| compound | space group | case | functional | remark | Seebeck coefficient at 900 K (doping 1e+18 per cm³) [μV/K] | Seebeck coefficient at 900 K (doping 1e+19 per cm³) [μV/K] | Seebeck coefficient at 900 K (doping 1e+20 per cm³) [μV/K] | Seebeck coefficient at 900 K (doping 1e+21 per cm³) [μV/K] |
|---|---|---|---|---|---|---|---|---|
| Ba2Ag2ZnO2Se2 | Cmce | holes | HSE06 + SOC | - | 661 | 463 | 272 | 114 |
| monoclinic BaYF5 | #15 | p-type transport | r2SCAN + SOC | The holes are so heavy that they may hop rather than move in bands, which the calculation assumes | 877 | 679 | 481 | 285 |
| BaCuN | C2/c | holes | HSE06 + SOC | - | -214 | 267 | 290 | 126 |
| trigonal InGaSnF6 | #156 | electron carriers | r2SCAN + SOC | - | -649 | -452 | -264 | -121 |
| monoclinic Li5NbO5 | #12 | p-type transport | r2SCAN + SOC | - | 858 | 660 | 462 | 266 |
| LiNbO3-type ZnSnO3 | - | p-type transport | r2SCAN + SOC | - | 869 | 671 | 472 | 275 |
| tetragonal BaRh2Ge2 | #139 | electron carriers | r2SCAN + SOC | The undoped crystal's own electrons and holes change the coefficient by 10 μV/K or more up to 10²⁰ per cm³ at 300 K, up to 10²¹ at 600 K and up to 10²¹ at 900 K, and the second set's often at heavier doping and lower temperature too. Those values hang on the overlap, and on giving electrons and holes the same relaxation time. HSE06 gives these bands no gap | -5 | -5 | -5 | -11 |
| orthorhombic In3AsSe3 | #31 | p-type transport | r2SCAN + SOC | The undoped crystal's own electrons and holes change the coefficient by 10 μV/K or more up to 10¹⁸ per cm³ at 600 K and up to 10¹⁹ at 900 K, and the second set's often at heavier doping and lower temperature too. Those values, of which some even have their sign reversed, hang on the gap, and on giving electrons and holes the same relaxation time. r2SCAN usually makes a gap too narrow. HSE06 gives these bands a gap of 1.01 eV | -172 | 363 | 275 | 96 |